BaY3Ru (space group Pmma)
functional: PET-MAD-S 1.6 (machine-learned potential)
compression modulus: 24 GPa

monoclinic FeCo3B4 (space group Pm, monoclinic)
functional: DFT-PBEsol
compression modulus: 325 GPa

NaHSe (space group Ama2)
functional: DFT-PBEsol
compression modulus: 11 GPa

monoclinic Co3Cu3Ni2 (space group P2/m, monoclinic)
functional: EAM (force field)
compression modulus: 159 GPa